First-principles data

SrTa2O6(001) covered by Nb3Te(110) by r2SCAN+rVV10 (remark: this method failed a lab check: work of separation) -> W_sep 1.99 J m-2